[MVS] Au3Y (Pmmn, no. 59): average DOS within approximately ±0.2 eV of the Fermi level = 0.321 states/eV per atom
[r2SCAN+rVV10] Ge2STe (Pmc21), sheet, 2 layers: cleaving energy = 0.48 J m-2
[DFT-HSE06] CaPPd2Si (I4mm, no. 107), neutral Si(Pd), supercell of 25 atoms: average DOS within approximately ±0.4 eV of the Fermi level = 0.279 states/eV per atom
[rev-vdW-DF2] δ′-NbN (P63/mmc), B substituting for N, 1 in 18 (remark: doubtful: it includes the strain energy of another functional's geometry): substitution energy E_sub = 2.02 eV
[r2SCAN+D3(BJ)-ATM] Bi2SbScTe6 (Pm, no. 6), As(Te) (site 1 of 6), 1 out of 24: calculated max. energy gap near EF = 0.742 eV, calculated HOMO-LUMO gap = 0.000 eV
[DFT-r2SCAN] Ca5Pd4Rh (P4/mmm, no. 123): E_form = -0.59 eV atom⁻¹
[r2SCAN+rVV10] GeLaPPd (P4/nmm, no. 129), neutral V(P), 32-atom host supercell, chemical potentials taken from the elemental phases: defect formation energy = 1.67 eV
[r2SCAN+rVV10] Co2SnZr2 (P4/mbm, no. 127): E_form = -0.37 eV atom⁻¹
[MACE-MPA-0 (machine-learned potential)] NpSi3 (P4/mmm, no. 123), neutral V(Si) (site 2 of 2), supercell size: 32 atoms, chemical potential limit: Si-rich: defect formation energy = 1.14 eV
[DFT (LDA)] GeO4Si (I4_1md, no. 109) (remark: doubtful: it includes the strain energy of another functional's geometry): E_form = -2.53 eV atom⁻¹
[optB86b-vdW] Hf3Se7TeZr (P3m1, no. 156), neutral V(Hf) (site 2 of 3), 36-atom host supercell, chemical potentials taken from the elemental phases (remark: doubtful: it includes the strain energy of another functional's geometry): defect formation energy = 7.15 eV
[HSEsol] S2TeZn3(010) (Imm2, no. 44), 11.9 Å slab: EA = 3.44 eV
[DFT-r2SCAN] WTa2Nb4 (C2/m): mean nearest-neighbour (NN) distance of niobium for a coordination number of 8 = 2.842 Å, mean nearest-neighbour (NN) distance of tantalum for a coordination number of 8 = 2.854 Å
[DFT (LDA)] trinickel nitride (Ni3N) (P6_322, no. 182), O(N), 1 out of 6: average DOS within approximately ±0.4 eV of the Fermi level = 0.744 states/eV per atom
[DFT-r2SCAN] PtIn2 (Fm-3m), Ta substituting for In, 1 in 16: average DOS within approximately ±0.4 eV of the Fermi level = 0.460 states/eV per atom
[OFR2] CuGa4Al (I4/mcm), In substituting for Ga, 12.5% In: average DOS within approximately ±0.4 eV of the Fermi level = 0.317 states/eV per atom